FeGe2 (Cmce)
functional: r²SCAN
E_form: 0.2 eV atom⁻¹

Rh2FeGa intermetallic (Cmcm)
functional: r²SCAN
E_form: -0.5 eV atom⁻¹

Rh4O3 (R32)
functional: r²SCAN
E_form: -0.6 eV atom⁻¹

NbSn intermetallic (Immm), without spin polarization
functional: r²SCAN
E_form: -0.1 eV atom⁻¹

Li2Ti2VN5 (lithium titanium vanadium nitride) (Cm)
functional: r²SCAN
E_form: -1.3 eV atom⁻¹

Ba2Bi intermetallic (I4/mmm)
functional: r2SCAN+rVV10
E_form: -1.0 eV atom⁻¹

CuCdO2 (copper cadmium oxide) (P4/mmm)
functional: r2SCAN+U
E_form: -0.9 eV atom⁻¹

SrNi5Si3 (strontium nickel silicide) (Cmcm)
functional: r²SCAN
E_form: -0.6 eV atom⁻¹

Cs2RbK6P3 (cesium rubidium potassium phosphide) (Pmmn)
functional: LAK
E_form: -0.3 eV atom⁻¹

LaVAl2 intermetallic (P63/mmc)
functional: r²SCAN
E_form: -0.4 eV atom⁻¹

CoSnF7 (cobalt tin fluoride) (P21)
functional: r2SCAN+U+rVV10
E_form: -2.4 eV atom⁻¹

NbNi3P3 (niobium nickel phosphide) (P21/m)
functional: r2SCAN+rVV10
E_form: -0.5 eV atom⁻¹